Relaxed structures from a DFT study of these cases, among others:
- the reaction Sc(C2H5)2* + F* + C2H6(g) → Sc(C2H5)3* + HF(g) at a top Sc atom (originally bonded to 5 F) on ScF3(100) at its fivefold site
- the reaction Sc(C2H5)3* → Sc vacancy + Sc(C2H5)3(g) at a top Sc atom (originally bonded to 5 F) on ScF3(100) at its fivefold site
- the reaction Sc* + 3 F* → Sc vacancy + ScF3(g) at a top Sc atom (originally bonded to 5 F) on ScF3(100) at its fivefold site
- the reaction Sc* + 3 F* + 3 C2H6(g) → Sc vacancy + Sc(C2H5)3(g) + 3 HF(g) at a top Sc atom (originally bonded to 5 F) on ScF3(100) at its fivefold site
- the etch reaction ScF3(s) + 3 C2H6(g) → Sc(C2H5)3(g) + 3 HF(g) of bulk ScF3 (Pm-3m)
- the reaction Sc(C2H5)2* + F* + Zn(C2H5)2(g) → Sc(C2H5)3* + ZnF(C2H5)(g) at a top Sc atom (originally bonded to 5 F) on ScF3(100) at its fivefold site
- the reaction Sc* + 3 F* + 3 Zn(C2H5)2(g) → Sc vacancy + Sc(C2H5)3(g) + 3 ZnF(C2H5)(g) at a top Sc atom (originally bonded to 5 F) on ScF3(100) at its fivefold site
- a top Sc atom (originally bonded to 5 F) carrying 2 C2H5 (the surface has 2 F fewer) on ScF3(100) at its fivefold site

They can include metastable forms and reference structures, such as a clean host or a free molecule. Learned potentials proposed many of the starting structures, and made any amorphous part.

A slab (6 C, 87 F, 15 H and 30 Sc atoms), relaxed in r2SCAN+rVV10 with the first 35 atoms held:
138
Lattice="12.7155 0 0 0 12.7155 0 0 0 32.5" pbc="T T F"
F 8.837 1.39 6.002
F 1.21 3.934 6.002
F 6.298 6.477 6
F 11.379 9.02 6.001
F 3.749 11.561 6.002
Sc 8.912 1.263 7.825
Sc 1.282 3.806 7.824
Sc 6.368 6.349 7.822
Sc 11.455 8.892 7.823
Sc 3.825 11.435 7.824
F 10.866 0.598 7.906
F 0.639 1.844 7.917
F 3.237 3.141 7.907
F 5.725 4.387 7.915
F 8.323 5.684 7.906
F 10.812 6.931 7.918
F 0.694 8.227 7.903
F 3.183 9.474 7.919
F 5.78 10.771 7.904
F 8.268 12.017 7.918
F 4.487 0.663 8.087
F 6.963 1.904 8.101
F 9.573 3.205 8.089
F 12.049 4.447 8.099
F 1.943 5.748 8.091
F 4.419 6.989 8.096
F 7.029 8.292 8.088
F 9.506 9.533 8.1
F 12.117 10.835 8.087
F 1.877 12.076 8.102
Sc 0.005 0.001 8.293
Sc 5.091 2.544 8.293
Sc 10.177 5.087 8.293
Sc 2.548 7.63 8.292
Sc 7.634 10.173 8.293
F 8.979 1.133 10.006
F 1.351 3.701 9.99
F 6.441 6.193 9.98
F 11.51 8.792 9.988
F 3.917 11.352 9.98
F 12.647 0.184 10.206
F 5.014 2.685 10.202
F 9.987 5.279 10.187
F 2.486 7.738 10.207
F 7.549 10.33 10.205
F 12.03 4.383 11.788
F 6.944 1.817 11.938
F 9.456 3.21 11.901
Sc 6.387 6.355 11.925
F 6.925 8.286 11.862
F 12.026 10.845 11.886
Sc 3.821 11.437 11.929
Sc 8.898 1.269 11.984
Sc 1.249 3.8 11.963
F 4.45 6.915 12.013
Sc 11.461 8.9 11.963
F 9.505 9.45 12.036
F 1.893 12.004 11.977
F 4.375 0.665 12.085
F 3.201 3.258 12.141
F 1.863 5.733 12.075
F 10.911 6.956 12.132
F 0.726 1.863 12.229
Sc 5.087 2.551 12.229
F 5.803 4.439 12.221
Sc 10.191 5.071 12.204
F 0.675 8.32 12.211
F 3.271 9.513 12.157
Sc 7.632 10.154 12.242
F 5.746 10.888 12.238
F 8.36 12.03 12.199
F 10.829 0.699 12.286
F 8.298 5.794 12.29
Sc 2.56 7.615 12.256
Sc 0 12.695 12.259
F 8.755 1.524 14.028
F 0.809 3.978 13.973
F 6.334 6.533 14.036
F 11.46 9.236 13.987
F 3.723 11.509 14.027
F 10.291 4.636 14.139
F 5.36 2.468 14.195
F 2.699 7.58 14.207
F 7.498 9.629 14.16
F 0.153 12.44 14.209
F 3.005 3.038 14.814
F 10.613 6.989 14.835
F 7.817 11.984 14.925
F 10.665 0.213 15.83
H 8.877 3.499 15.811
Sc 8.75 0.827 15.912
H 6.222 0.993 15.946
H 10.579 2.864 15.935
Sc 1.356 3.665 15.854
Sc 6.371 6.457 15.943
Sc 11.317 8.623 15.871
Sc 3.698 11.418 15.932
Sc 10.38 5.372 16.045
F 0.521 8.019 15.969
F 0.551 1.827 16.07
Sc 4.556 2.701 16.062
H 6.953 2.661 16.1
F 2.075 5.547 16.062
Sc 7.636 10.346 16.077
F 4.027 0.689 16.225
F 5.564 4.554 16.225
F 8.281 5.809 16.232
F 9.455 9.433 16.153
F 3.192 9.523 16.159
F 12.245 4.596 16.331
F 4.523 7.025 16.315
Sc 2.491 7.533 16.304
Sc 12.589 12.5 16.307
C 9.635 3.042 16.449
F 12.014 10.491 16.374
F 5.631 10.963 16.356
F 1.846 11.87 16.433
F 6.922 8.311 16.453
C 6.695 1.727 16.596
F 2.924 3.211 17.202
F 10.858 7.052 17.198
C 8.557 11.762 17.695
H 9.636 11.602 17.78
C 9.73 3.543 17.864
C 6.162 1.83 17.999
H 10.112 4.598 18.04
H 8.346 0.056 18.091
F 12.31 0.102 18.106
H 5.163 2.333 18.148
F 2.386 7.606 18.142
H 7.851 9.731 18.269
H 6.012 0.846 18.446
H 8.762 3.558 18.368
H 10.425 2.947 18.458
C 7.828 10.782 18.622
H 6.819 2.403 18.654
H 6.776 11.041 18.762
H 8.285 10.705 19.612

A slab (6 C, 87 F, 15 H and 30 Sc atoms), relaxed in r2SCAN+rVV10 with the first 35 atoms held:
138
Lattice="12.7155 0 0 0 12.7155 0 0 0 32.5" pbc="T T F"
F 8.837 1.39 6.002
F 1.21 3.934 6.002
F 6.298 6.477 6
F 11.379 9.02 6.001
F 3.749 11.561 6.002
Sc 8.912 1.263 7.825
Sc 1.282 3.806 7.824
Sc 6.368 6.349 7.822
Sc 11.455 8.892 7.823
Sc 3.825 11.435 7.824
F 10.866 0.598 7.906
F 0.639 1.844 7.917
F 3.237 3.141 7.907
F 5.725 4.387 7.915
F 8.323 5.684 7.906
F 10.812 6.931 7.918
F 0.694 8.227 7.903
F 3.183 9.474 7.919
F 5.78 10.771 7.904
F 8.268 12.017 7.918
F 4.487 0.663 8.087
F 6.963 1.904 8.101
F 9.573 3.205 8.089
F 12.049 4.447 8.099
F 1.943 5.748 8.091
F 4.419 6.989 8.096
F 7.029 8.292 8.088
F 9.506 9.533 8.1
F 12.117 10.835 8.087
F 1.877 12.076 8.102
Sc 0.005 0.001 8.293
Sc 5.091 2.544 8.293
Sc 10.177 5.087 8.293
Sc 2.548 7.63 8.292
Sc 7.634 10.173 8.293
F 8.976 1.144 10.024
F 1.353 3.7 9.989
F 6.44 6.186 9.982
F 11.507 8.795 9.986
F 3.915 11.35 9.975
F 12.646 0.189 10.205
F 5.024 2.691 10.203
F 9.981 5.275 10.186
F 2.49 7.738 10.206
F 7.549 10.332 10.203
F 12.03 4.383 11.781
F 6.928 8.286 11.839
F 9.453 3.213 11.922
Sc 6.39 6.357 11.927
F 12.025 10.848 11.877
Sc 3.818 11.44 11.922
Sc 8.897 1.27 12.013
F 6.945 1.82 11.96
Sc 1.25 3.802 11.961
F 4.454 6.917 12.014
Sc 11.464 8.903 11.961
F 1.889 12.004 11.971
F 4.372 0.669 12.072
F 3.201 3.263 12.139
F 1.864 5.734 12.072
F 10.913 6.959 12.124
F 9.504 9.451 12.054
F 0.729 1.864 12.23
Sc 5.087 2.553 12.23
F 5.802 4.444 12.236
Sc 10.193 5.073 12.201
F 0.678 8.321 12.204
F 3.272 9.515 12.154
Sc 7.629 10.155 12.233
F 5.744 10.893 12.234
F 8.356 12.027 12.187
F 10.832 0.701 12.292
F 8.3 5.798 12.295
Sc 2.563 7.616 12.254
Sc 12.714 12.697 12.258
F 0.809 3.98 13.969
F 6.345 6.56 14.043
F 11.489 9.247 13.98
F 3.703 11.518 14.014
F 8.77 1.494 14.065
F 10.307 4.644 14.134
F 7.447 9.598 14.143
F 5.355 2.455 14.195
F 2.712 7.578 14.205
F 0.138 12.443 14.212
F 2.999 3.022 14.811
F 10.621 7.001 14.821
F 7.903 11.944 14.897
H 8.871 3.502 15.815
Sc 1.357 3.663 15.85
F 10.652 0.152 15.904
H 10.576 2.867 15.914
Sc 6.384 6.469 15.948
Sc 11.335 8.627 15.86
Sc 3.696 11.414 15.917
Sc 8.748 0.796 15.983
H 6.213 0.962 15.976
Sc 10.39 5.383 16.035
F 0.532 8.008 15.955
Sc 7.637 10.33 16.031
F 0.538 1.828 16.069
H 6.963 2.627 16.081
Sc 4.556 2.7 16.059
F 2.094 5.54 16.05
F 9.467 9.451 16.092
F 4.03 0.681 16.227
F 5.574 4.563 16.206
F 8.292 5.826 16.23
F 3.178 9.523 16.157
F 12.256 4.607 16.326
F 4.54 7.043 16.322
Sc 2.499 7.528 16.3
F 5.627 10.923 16.277
Sc 12.6 12.495 16.31
C 9.644 3.06 16.443
F 12.039 10.482 16.386
F 1.849 11.873 16.424
F 6.949 8.331 16.489
C 6.677 1.718 16.606
F 2.921 3.211 17.198
F 10.866 7.067 17.187
C 8.274 11.738 17.744
C 9.764 3.571 17.853
C 6.146 1.877 18.003
H 10.129 4.632 18.024
H 8.725 10.772 18.039
F 12.373 0.095 18.122
H 5.123 2.336 18.134
F 2.384 7.59 18.138
H 7.229 11.716 18.096
H 8.834 1.127 18.178
H 10.483 2.987 18.431
H 8.808 3.571 18.382
C 9.042 0.092 18.518
H 6.041 0.917 18.512
H 10.121 12.663 18.46
H 6.782 2.515 18.616
H 8.77 0.132 19.577

A slab (6 C, 87 F, 15 H and 30 Sc atoms), relaxed in r2SCAN+rVV10 with the first 35 atoms held:
138
Lattice="12.7155 0 0 0 12.7155 0 0 0 32.5" pbc="T T F"
F 8.837 1.39 6.002
F 1.21 3.934 6.002
F 6.298 6.477 6
F 11.379 9.02 6.001
F 3.749 11.561 6.002
Sc 8.912 1.263 7.825
Sc 1.282 3.806 7.824
Sc 6.368 6.349 7.822
Sc 11.455 8.892 7.823
Sc 3.825 11.435 7.824
F 10.866 0.598 7.906
F 0.639 1.844 7.917
F 3.237 3.141 7.907
F 5.725 4.387 7.915
F 8.323 5.684 7.906
F 10.812 6.931 7.918
F 0.694 8.227 7.903
F 3.183 9.474 7.919
F 5.78 10.771 7.904
F 8.268 12.017 7.918
F 4.487 0.663 8.087
F 6.963 1.904 8.101
F 9.573 3.205 8.089
F 12.049 4.447 8.099
F 1.943 5.748 8.091
F 4.419 6.989 8.096
F 7.029 8.292 8.088
F 9.506 9.533 8.1
F 12.117 10.835 8.087
F 1.877 12.076 8.102
Sc 0.005 0.001 8.293
Sc 5.091 2.544 8.293
Sc 10.177 5.087 8.293
Sc 2.548 7.63 8.292
Sc 7.634 10.173 8.293
F 8.988 1.142 10.017
F 1.329 3.722 10.005
F 6.39 6.19 9.977
F 11.49 8.791 9.986
F 3.9 11.345 9.967
F 12.641 0.188 10.206
F 5.025 2.708 10.203
F 10.046 5.263 10.187
F 2.515 7.716 10.213
F 7.574 10.325 10.202
F 7.074 8.243 11.841
F 7.009 1.982 11.925
F 9.632 3.163 11.938
F 12.092 4.555 11.895
Sc 6.381 6.359 11.923
F 12.167 10.81 11.858
Sc 3.82 11.444 11.912
F 4.515 0.628 12.046
Sc 8.906 1.275 12
Sc 1.262 3.808 11.982
Sc 11.467 8.911 11.961
F 1.941 12.147 11.986
F 3.16 3.104 12.14
F 2.016 5.688 12.109
F 4.501 7.065 12.07
F 9.556 9.61 12.1
F 0.584 1.915 12.218
Sc 5.099 2.554 12.233
Sc 10.186 5.09 12.204
F 8.241 5.64 12.172
F 10.705 7.042 12.158
F 0.628 8.171 12.17
F 3.127 9.568 12.156
Sc 7.629 10.159 12.234
F 5.701 10.759 12.18
F 8.194 12.09 12.187
F 10.788 0.56 12.303
F 5.653 4.496 12.275
Sc 2.56 7.622 12.275
Sc 0.004 12.699 12.264
F 0.905 3.942 14.015
F 6.5 6.552 14.029
F 11.588 9.273 13.968
F 3.785 11.535 14.003
F 8.789 1.502 14.055
F 7.404 9.653 14.15
F 5.453 2.371 14.187
F 10.113 4.8 14.159
F 2.699 7.628 14.23
F 0.179 12.471 14.219
F 3.201 3.213 14.823
F 11.39 6.862 14.816
F 8.258 11.894 14.931
H 10.574 2.744 15.671
Sc 11.536 8.623 15.84
Sc 1.507 3.696 15.89
Sc 6.557 6.459 15.936
F 9.601 9.336 15.908
Sc 3.862 11.431 15.904
F 10.817 0.272 16.009
Sc 8.9 0.8 15.957
H 6.37 0.932 16.022
H 7.069 2.608 16.022
H 8.894 3.334 15.964
Sc 10.574 5.401 16.037
Sc 7.807 10.287 16.046
F 0.744 1.828 16.086
Sc 4.708 2.715 16.057
F 2.218 5.579 16.112
F 4.166 0.709 16.217
F 5.757 4.547 16.206
F 8.47 5.886 16.22
F 4.699 7.023 16.243
F 0.74 8.153 16.18
F 3.407 9.536 16.184
F 5.812 10.999 16.211
Sc 2.685 7.555 16.349
Sc 0.048 12.512 16.339
C 9.888 3.198 16.392
F 12.427 4.601 16.418
F 12.127 10.525 16.368
F 1.999 11.852 16.393
F 7.081 8.325 16.497
C 6.867 1.708 16.605
F 3.084 3.187 17.213
F 10.85 7.129 17.155
C 9.939 2.599 17.774
H 9.05 10.557 17.776
C 8.475 11.509 17.821
H 9.471 1.594 17.924
C 6.353 1.918 18.005
H 5.334 2.382 18.133
H 10.966 2.45 18.112
H 7.426 11.212 18.055
F 12.572 0.089 18.155
F 2.709 7.583 18.191
H 6.259 0.974 18.544
H 9.417 3.209 18.517
H 6.999 2.58 18.583
H 10.08 12.452 18.952
C 9.026 12.191 19.076
H 8.477 0.387 19.32
H 8.961 11.54 19.954

A slab (6 C, 87 F, 15 H and 30 Sc atoms), relaxed in r2SCAN+rVV10 with the first 35 atoms held:
138
Lattice="12.7155 0 0 0 12.7155 0 0 0 32.5" pbc="T T F"
F 8.837 1.39 6.002
F 1.21 3.934 6.002
F 6.298 6.477 6
F 11.379 9.02 6.001
F 3.749 11.561 6.002
Sc 8.912 1.263 7.825
Sc 1.282 3.806 7.824
Sc 6.368 6.349 7.822
Sc 11.455 8.892 7.823
Sc 3.825 11.435 7.824
F 10.866 0.598 7.906
F 0.639 1.844 7.917
F 3.237 3.141 7.907
F 5.725 4.387 7.915
F 8.323 5.684 7.906
F 10.812 6.931 7.918
F 0.694 8.227 7.903
F 3.183 9.474 7.919
F 5.78 10.771 7.904
F 8.268 12.017 7.918
F 4.487 0.663 8.087
F 6.963 1.904 8.101
F 9.573 3.205 8.089
F 12.049 4.447 8.099
F 1.943 5.748 8.091
F 4.419 6.989 8.096
F 7.029 8.292 8.088
F 9.506 9.533 8.1
F 12.117 10.835 8.087
F 1.877 12.076 8.102
Sc 0.005 0.001 8.293
Sc 5.091 2.544 8.293
Sc 10.177 5.087 8.293
Sc 2.548 7.63 8.292
Sc 7.634 10.173 8.293
F 1.341 3.701 9.981
F 6.441 6.183 9.98
F 11.497 8.788 9.986
F 3.926 11.318 9.963
F 8.968 1.122 10.066
F 12.638 0.204 10.2
F 5.036 2.727 10.196
F 9.988 5.253 10.194
F 2.485 7.759 10.204
F 7.566 10.38 10.201
F 12.024 4.383 11.799
F 12.023 10.848 11.836
F 6.942 1.822 11.949
Sc 6.381 6.341 11.924
F 6.93 8.282 11.855
Sc 3.808 11.435 11.905
F 1.888 11.996 11.925
F 4.372 0.659 11.994
F 9.46 3.207 11.983
Sc 1.247 3.798 11.954
F 1.865 5.735 12.046
F 4.451 6.915 11.987
Sc 11.465 8.905 11.961
Sc 8.892 1.267 12.076
F 3.197 3.254 12.118
F 10.913 6.961 12.135
F 9.493 9.447 12.054
F 0.722 1.862 12.225
Sc 5.081 2.539 12.219
Sc 10.19 5.073 12.223
Sc 2.56 7.611 12.248
F 0.673 8.316 12.212
F 3.266 9.514 12.171
Sc 7.623 10.152 12.197
F 5.736 10.869 12.218
F 10.828 0.677 12.317
F 5.795 4.438 12.277
F 8.293 5.795 12.284
F 8.32 12.017 12.331
Sc 12.714 12.692 12.255
F 0.838 4 13.953
F 6.331 6.597 14.026
F 11.501 9.324 13.964
F 3.724 11.57 13.998
F 8.732 1.469 14.103
F 5.314 2.339 14.167
F 10.291 4.716 14.181
F 2.735 7.571 14.194
F 7.428 9.702 14.165
F 0.234 12.414 14.188
F 3.022 3.048 14.794
F 10.505 7.16 14.82
F 8.15 11.933 15.524
F 10.825 0.472 15.765
Sc 1.392 3.702 15.838
Sc 11.358 8.689 15.843
H 6.959 2.714 15.853
H 10.331 2.923 15.907
Sc 6.361 6.397 15.924
F 0.549 8.06 15.902
Sc 3.711 11.421 15.899
Sc 4.566 2.669 16.048
F 2.157 5.566 16.045
H 6.365 0.997 16.065
F 0.619 1.859 16.059
F 5.529 4.56 16.126
Sc 10.437 5.473 16.068
F 3.203 9.532 16.122
Sc 7.586 10.146 16.062
Sc 8.936 1.052 16.194
F 8.272 5.871 16.208
F 9.445 9.441 16.196
F 5.645 10.861 16.238
F 4.116 0.652 16.294
F 12.326 4.711 16.258
F 4.55 7.061 16.336
Sc 2.512 7.549 16.29
F 11.994 10.565 16.343
Sc 12.647 12.559 16.293
F 1.885 11.884 16.407
C 6.746 1.898 16.538
F 6.925 8.272 16.524
H 8.769 3.356 16.754
C 9.861 3.381 16.79
F 2.941 3.213 17.188
F 10.949 7.128 17.193
C 6.305 2.214 17.936
H 7.075 11.513 17.972
F 12.446 0.091 18.111
H 5.26 2.626 18.083
C 10.49 2.989 18.129
F 2.357 7.645 18.122
H 8.64 10.578 18.057
C 8.898 0.013 18.196
H 10.667 1.919 18.286
H 11.469 3.459 18.258
H 6.93 2.974 18.409
C 8.082 11.458 18.425
H 9.938 12.526 18.484
H 6.309 1.33 18.575
H 8.552 0.783 18.9
H 9.863 3.327 18.957
H 7.889 11.203 19.473

A molecule (6 C, 15 H and 1 Sc atoms), relaxed in r2SCAN+rVV10:
22
pbc="F F F"
Sc -0.178 -0.083 0.026
C -0.973 0.408 -1.941
C 0.45 0.866 -2.255
H -1.333 -0.329 -2.658
H -1.664 1.256 -1.924
H 1.041 1.162 -1.344
H 0.532 1.768 -2.867
H 1.042 0.086 -2.74
C 0.361 -2.086 0.697
C 1.754 -1.708 0.195
H 0.359 -2.23 1.781
H -0.007 -2.992 0.216
H 2.591 -2.131 0.757
H 1.905 -1.967 -0.856
H 1.974 -0.607 0.263
C -0.229 1.475 1.548
C -1.648 0.953 1.793
H -0.232 2.542 1.327
H 0.412 1.293 2.415
H -2.389 1.466 1.174
H -1.995 0.999 2.829
H -1.771 -0.14 1.564
